1. In-doped 3C-SiC (F-43m, 7.6×10²⁰ cm⁻³, 1.56% of C sites substituted), periodic dopants in charge state q = 0, undoped lattice parameters from r2SCAN, w/o SOC: r2SCAN (remark: not checked against measurements) doping-induced energy shift of the lowest VBM sublevel, majority spin -0.117 eV, spectral wt. (lowest VB-edge sublevel, maj. spin) 87 %, doping-induced energy shift of the second-lowest VBM sublevel, majority spin 1.521 eV, spectral weight of the 2nd-lowest sublevel of the split VB edge for majority spin 8 %
2. palladium-doped penta-PdSe2 monolayer, palladium on the selenium site, free-standing: r²SCAN+rVV10 (remark: such values missed their lab check) (-1/0) thermodynamic transition level above the valence band edge 1.62 eV, (-1/0) thermodynamic transition level below the conduction band edge -0.01 eV, Fermi-level position of the 0/-1 charge-state transition, with the vacuum level as zero -3.99 eV
3. amorphous indium-gallium oxide (3:1 In:Ga), O atom (bonded to 3 In and 1 Ga at 1.85 to 2.30 Å), no defects, quench #4: LAK on r²SCAN geometries (remark: such values missed their lab check; a learned potential made the glass) ¹⁷O C_Q 2.21 MHz
4. hydroxylated monoclinic ZrO2(-111), with 4.5 bridging OH per nm², reaction O-H* + InMe3 → O-InMe2* + CH4 (first ligand exchange), lateral cell size 1.33 nm²: RPBE//r²SCAN+rVV10 (remark: not checked against measurements; includes a rearrangement of the surface) adsorption energy E_ads of the reactant (negative = exothermic) 0.10 eV
5. nitrided SiO2 on Si(001), N atom (bonded to 3 Si at 1.75 to 1.78 Å; 3.4 Å from the defect's centre; 2.1 Å into the amorphous SiO2 from the interface) at a Si dangling bond (backed by three Si, a centre of the Pb family) (charge 0; spin moment 1 μB; 1.0 Å into the Si from the interface) in a stack: PBEsol ΔSCF on HSE06 geometries (remark: atoms' shifts narrowly missed their lab check; one small model of the interface) N 1s initial-state shift referenced to the same atom without the defect 0.01 eV, final-state contribution to the N 1s core-level shift relative to the same atom without the defect -0.02 eV
6. uncovered, distorted (100) face of TaN in its cubic phase, C atom (in C3H9Si; bonded to 3 H and Si; C-Si 1.92 Å) of reacted SiMe3Cl (split into C3H9Si (on Ta) and Cl (on Ta)), surface coverage 0.65 nm⁻²: PBEsol ΔSCF on r²SCAN+rVV10 geometries (remark: not checked against measurements; the thin slab distorts; the surface is metastable, as it has a lower form; the slab is probably too thin, so it may be 0.4 eV off; other products may be lower) BE(C 1s) + Φ(adsorbate-free surface) − BE(C 1s, C bonded to 3 H and Si in SiMe3Cl gas) -2.44 eV
7. initially bare β-Si3N4(10-10) surface at an adsorbed Cl coverage of 13.6 nm⁻², reaction 1/2 Cl2(g) → Cl(surface), A = 1.32 nm² per surface cell: HSE06//r²SCAN+rVV10 (remark: not checked against measurements; a rebuilt layer, which a real surface needn't reach) cumulative average reaction energy up to this coverage, starting from zero -0.75 eV, coverage-averaged reaction energy, 9.1 nm⁻² → this coverage 0.74 eV
8. gas-phase reaction SiMeF3 → SiF3 + Me: a collision-limit estimate on ωB97M-V//PBE0-D3(BJ) (remark: not checked against measurements) upper bound on log10(k∞/s⁻¹) at 200 °C -29.5, upper bound on log10(k∞/s⁻¹) at 300 °C -21.2, upper bound on log10(k∞/s⁻¹) at 400 °C -15.3
9. gaseous SOCl⁺, singlet, cation of: chlorooxosulfur: ωB97X-D3(BJ) S–O distance 1.411 Å, S–Cl distance 1.916 Å, angle subtended at S by Cl and O 113 °
10. the gas-phase dissociative electron attachment e⁻ + W(O)Me → WMe + O⁻: ωB97M-V//ωB97X-D3(BJ) (remark: not checked against measurements) thermochemical threshold Eth(0 K) 5.80 eV
11. Ti at the Σ5 (310)[001] symmetric tilt grain boundary in fcc Al, most stable site, one solute atom per 1.01 nm²: r2SCAN (remark: may depend on the cell's size) nearest Al neighbour distance from the Ti solute 2.73 Å, q_Bader of the Ti solute 0.91 e, Voronoi cell volume of the Ti solute 15.7 Å3
12. Ge(100)-2×1 with both atoms of every dimer capped by a single H, reaction Ge-H* + BCl3 → Ge-BCl2* + HCl (ligand exchange on a hydrogen-ended surface), lateral cell area of 1.28 nm²: transition-state theory on rev-vdW-DF2//r²SCAN+rVV10 (remark: not checked against measurements) log rate (base 10, s⁻¹ per free site) with the gas at 1 Torr as the initial state, at 100 °C -11.8, log rate (base 10, s⁻¹ per free site) with the gas at 1 Torr as the initial state, at 200 °C -8.9, log rate (base 10, s⁻¹ per free site) with the gas at 1 Torr as the initial state, at 300 °C -6.9, log rate (base 10, s⁻¹ per free site) with the gas at 1 Torr as the initial state, at 400 °C -5.5, log10 of the rate constant in s⁻¹ from the adsorbed state at 100 °C -3.7, log10 of the rate constant in s⁻¹ from the adsorbed state at 200 °C -0.1
13. pair of neutral Li and Ba atoms in vacuum, lowest-energy state found, with respect to the isolated atoms: scalar-relativistic r²SCAN (remark: not checked against measurements) interatomic potential at 0.35 Å 967.9 eV, interatomic potential at 0.4 Å 704.4 eV, interatomic potential at 0.45 Å 528.5 eV, interatomic potential at 0.5 Å 404.1 eV, interatomic potential at 0.6 Å 243.1 eV, interatomic potential at 0.7 Å 151.2 eV
14. SiClI on Si-terminated tetragonal WSi2(112): r²SCAN+rVV10//rev-vdW-DF2 (remark: the same calculation in rev-vdW-DF2 missed its lab check) formation energy referenced to gas-phase HCl, SiH4, HI and H2 -2.60 eV
15. polar orthorhombic (Pca21) Hf0.5Zr0.5O2 with La on 6.25% of the cation sites, Al on 6.25% of the cation sites and compensating vacancies on 3.12% of the O sites, stress-free, one quasi-random Hf14Zr14La2Al2O62 cell, single domain, axis 1 the long one and 3 along the polarization as counted from fluorite: PBEsol (remark: not checked against measurements; the polar phase is strongly distorted) stiffness matrix element C44 57 GPa, stiffness matrix element C55 47 GPa, stiffness matrix element C66 70 GPa
16. AlHCl2 on Al-terminated Al3Ti(110): detailed balance with unit sticking on r²SCAN+rVV10//rev-vdW-DF2 (remark: the same calculation in rev-vdW-DF2 missed its lab check on binding energies) lg(k_des/s⁻¹) at T = 200 °C -4.8, lg(k_des/s⁻¹) at T = 300 °C -1.1, lg(k_des/s⁻¹) at T = 400 °C 1.6
17. polar o-phase (Pca21) Hf0.5Zr0.5O2 containing uncompensated O vacancies at a site concentration of 3.12%, Hf16Zr16O62 SQS (one configuration), (111) film, in-plane strain 0% biaxial, single domain, long axis labelled 1, polarization axis labelled 3 with its sense taken from the fluorite parent: PBEsol (remark: not checked against measurements) stiffness matrix element C44 86 GPa, stiffness matrix element C55 89 GPa, stiffness matrix element C66 127 GPa
18. the reaction CH3NHCH2* → CH3NHCH* + H* on Al/Co-terminated CoAl(110): harmonic transition-state theory on optB88-vdW//rev-vdW-DF2 (remark: the same calculation in rev-vdW-DF2 missed its lab check on barriers) base-10 logarithm of the forward reaction rate constant in s⁻¹ at 200 °C 11.3, base-10 logarithm of the forward reaction rate constant in s⁻¹ at 300 °C 11.6, base-10 logarithm of the forward reaction rate constant in s⁻¹ at 400 °C 11.9, log10 of the reverse rate coefficient in s⁻¹ per surface site at 300 °C, for unit coverages of the reacting species 8.1
19. NH3* → NH2* + H* on the Si-terminated NbSi2(10-12) surface: optB88-vdW//rev-vdW-DF2 (remark: the same calculation in rev-vdW-DF2 missed its lab check) forward activation barrier from the adsorbed reactant 1.07 eV, apparent activation barrier, referenced to the gas-phase reactant 0.19 eV
20. gas-phase dissociation GaH(OtBu) → GaH + OtBu: ωB97M-V//ωB97X-D3(BJ) (remark: not checked against measurements) bond dissociation energy at 0 K 2.33 eV
21. gas-phase reaction ZnMe(OiPr) → ZnHMe + Me2CO: ωB97M-V//PBE0-D3(BJ) (remark: not checked against measurements) 298 K reaction enthalpy 86.7 kJ/mol, reaction free energy at 298 K and 1 bar 41 kJ/mol, reaction free energy at 500 K and 1 bar 9 kJ/mol, reaction free energy at 700 K and 1 bar -24 kJ/mol
22. stack of monoclinic HfO2(010) between TiN(001) electrodes with 3.7 more O per nm², int. 2: HSE06 (remark: one small model of the interface; this method failed its lab check) SBH for electrons at the metal/oxide contact 1.96 eV
23. reactant adduct of the vapor-phase abstraction step MoCl4 + SiH3 → MoCl3 + SiH3Cl, quartet spin state: ωB97X-D3(BJ) entropy change from the isolated reactants at 298 K and 1 bar -148.3 J/(mol K), length of the additional Mo-Si bond between the two reactants 2.72 Å, Mayer bond order of the additional Mo–Si bond between the two reactants 0.47, sum of Hirshfeld atomic charges Σq over the fragment from reactant 1 -0.08 e, net spin population on the first reactant fragment 2.54
24. hexagonal boron nitride, Ag substituting for B (Ag_B), under the most favourable growth conditions for the dopant, Δμ_Ag = 0 eV and Δμ_B = -1.77 eV relative to the elemental phases: r²SCAN+rVV10 with HSE06 band edges (remark: not converged with the cell's size; an unsure finite-size correction; not checked against measurements) defect formation energy ΔHD,q (q = -3, EF = EV) 20.86 eV
25. third transition state in the aqueous cleavage of the P-O bond of PO(OH)2-OSi(OH)3 (a cluster model of phosphosilicate glass) by water, 3 further explicit waters, in pure water, associative path; at this point: P-O breaks and H transfer: ωB97M-V/SMD//B3LYP-D4 Wiberg bond index of the P–O bond to the leaving group 0.25, intrinsic atomic orbital (IAO) charge on the P center 2.25 e, IAO-derived partial atomic charge on the O being displaced -1.06 e
26. [Pd(NH3)3(H2O)]²⁺(aq), four-coordinate square planar, total spin 0: ωB97M-V/SMD//B3LYP-D4 with no outer waters HOMO level -10.336 eV, LUMO eigenvalue (state may have diffuse character) 0.043 eV, implicit-solvent free energy of solvation -883.3 kJ/mol, dipole moment about the center of mass 2.62 D
27. alpha-quartz silica, Hg substituting for Si (Hg_Si), lowest formation energy configuration for each q: HSE06 (remark: the supercell may bias an open shell's anisotropy; not checked against measurements) biaxial strain coefficient of the formation energy ((001) plane, tensile strain positive) in charge state -1, Fermi energy at the valence-band maximum -108 meV/%, dE_f/dε for uniaxial stress ∥ [100] (ε > 0 in tension, q = -1, EF = E_VBM, min. over orientations) -65 meV/%, maximum strain derivative of the defect formation energy over orientations, uniaxial tension along [100], charge state -1, Fermi level at the VBM -25 meV/%
28. gas-phase ligand exchange Mo(N(CH3)2)4 + Al(CH3)2Cl → Mo(N(CH3)2)3Cl + Al(N(CH3)2)(CH3)2: collision-limit rate theory on ωB97M-V//ωB97X-D3(BJ) (remark: not checked against measurements; no saddle was found, and the real rate may be far lower) upper bound on log10(reaction probability per collision) at 100 °C (high-pressure limit) -0.8, upper bound on log10(reaction probability per collision) at 200 °C (high-pressure limit) -0.5, upper bound on log10(reaction probability per collision) at 300 °C (high-pressure limit) -0.4, upper bound on log10(reaction probability per collision) at 400 °C (high-pressure limit) -0.3
29. a-InGaZnO (In:Ga:Zn = 1:3:2), In atom (bonded to 5 O at 2.05 to 2.18 Å), no defects, quench #2: LAK on r²SCAN geometries (remark: such values missed their lab check, which had only other elements; a learned potential made the glass) QCC C_Q for In-115 178 MHz
30. pair of neutral Rh and Hf atoms in vacuum, lowest-energy state found, with respect to the isolated atoms: scalar-relativistic Hartree-Fock (remark: not checked against measurements) interatomic potential at 0.35 Å 10758.8 eV, interatomic potential at 0.4 Å 7348.0 eV, interatomic potential at 0.45 Å 5110.8 eV, interatomic potential at 0.5 Å 3581.8 eV, interatomic potential at 0.6 Å 1895.2 eV, interatomic potential at 0.7 Å 1075.1 eV
31. wurtzite AlN containing 8.33 at.% gadolinium relative to total cations, fully relaxed, single Al44Gd4N48 SQS, single domain: PBEsol (remark: not checked against measurements) piezoelectric stress coefficient e33 1.71 C/m2, piezoelectric stress coefficient e31 -0.67 C/m2, piezoelectric stress coefficient e15 -0.37 C/m2, e31,f piezoelectric coefficient of a substrate-clamped film -1.30 C/m2
32. Zr (P63/mmc), H migration by the interstitial mechanism, no tunneling, in the fastest direction, nearly isotropic: r²SCAN + harmonic transition-state theory (remark: this method missed its lab check on activation energies) log₁₀ D (D in m²/s) at 100 °C -12.5, log₁₀ D (D in m²/s) at 400 °C -9.7, log₁₀ D (D in m²/s) at 800 °C -8.4, activation energy for diffusion from the Arrhenius slope at 400 °C 0.47 eV, log₁₀[D₀/(m² s⁻¹)] at 400 °C -6.1